DFT results

Crystal, System, Theory, Remark, Result
baddeleyite-type HfO2, "Sn_Hf center, spin-polarized, total moment 1 μB at charge state +1 and 0 μB at charge state 0", DD-r2SCAN, such values missed their lab check, "vertical PL energy, conduction band electron captured by the defect at q = +1 4.60 eV"
4H-SiC, "Co_Si center, h configuration on the Si sublattice, M(q = -1) = 4 μ_B, M(q = -2) = 3 μ_B", DFT-HSE06, the spin is unsure; such energies were too low in their lab check, "vertical PL energy, conduction band electron captured by the defect at q = -1 1.02 eV; vertical photoionization energy for electron emission from charge state -2 1.55 eV; vertical emission energy for radiative capture of a hole by the defect in charge state -2 1.59 eV; vertical photoionization energy for hole emission from charge state -1 2.12 eV"